Computed values

Crystal  Case  Theory  Remark  Result
reaction Rh(cod)* → Rh* + cod* on Rh(111)  cod: 1,5-cyclooctadiene  optB88-vdW//rev-vdW-DF2  this method puts whole depositions too far uphill  energy of reaction with all species adsorbed separately 1.02 eV
reaction Al(Me-amd)(CH3)2* → Al(Me-amd)(CH3)* + CH3* on Ru(0001)  Me-amd: N,N'-dimethylacetamidinate  RPBE//rev-vdW-DF2  this method puts whole depositions too far uphill; a bond is so stretched that an adsorbate may be little more than its pieces  energy of reaction with all species adsorbed separately -0.61 eV
clean Co(0001) surface  reaction Ta(NMe2)5 → C10H29N5Ta* + H* (by C-H scission; Ta(NMe2)5 = pentakis(dimethylamido)tantalum), 0.84 nm² supercell  optB88-vdW//r2SCAN+rVV10  not checked against measurements  ΔE, separated reactants → adsorbed products, annealed surface -1.56 eV
reaction H2* + Cl* → HCl* + H* on Si-terminated MnP-type RhSi(011) (axes b < a < c)  -  r2SCAN+rVV10//rev-vdW-DF2  not checked against measurements  energy of reaction with all species adsorbed separately 0.77 eV
methylated amorphous SiO2 (a model of SiOCH), with 2.8 Si-CH3 and 1.4 OH per nm²  reaction Ru(dmbd)(CO)3 → Ru(dmbd)(CO)2* + CO (Ru(dmbd)(CO)3 = tricarbonyl(2,3-dimethylbutadiene)ruthenium), 1.45 nm² cell  optB88-vdW//r2SCAN+rVV10  not checked against measurements; one patch of a glass that a learned potential made; the slab may have a lower form  ΔE, separated reactants → adsorbed products 0.43 eV; ΔE, separated reactants → separated products 0.87 eV; ΔE_des (gaseous product) 0.44 eV
the reaction SiBr2Cl2* → SiBr2Cl* + Cl* on Si-terminated NbSi2(10-12)  -  optB88-vdW//rev-vdW-DF2  not checked against measurements  energy of reaction with all species adsorbed separately -1.22 eV
clean Cu(111) surface  reaction C2H3O2* → C2H3O* + O* at a full inhibitor layer of acetic acid (bound by AcOH → C2H3O2* + ½ H2; 6.7 per nm²), 1.48 nm² supercell  optB88-vdW//r2SCAN+rVV10  r2SCAN+rVV10 missed its lab check on layers' densities and losses; the products may lie far above their lowest places  ΔE_rxn (adsorbed products) 2.32 eV
decomposition of surface-bound TiCl to Ti* and Cl* on Si-terminated C54 TiSi₂ (111)  -  r2SCAN+rVV10//rev-vdW-DF2  this method puts whole depositions too far uphill  energy of reaction with all species adsorbed separately 1.09 eV